Calculated properties

With a search for surface states (r2SCAN), we obtain for orthorhombic GaSiHS [#62] (face: (1 0 0)) a calculated electronic gap of the surface of 2.30 eV.